DFT results

1. Ge2Hf3SiN8 [No. 6]: PBE (remark: doubtful: it includes the strain energy of another functional's geometry) GeSi2N4–GeHf2N4 mixing energy (P21/m endmembers as reference) 79.6 meV/atom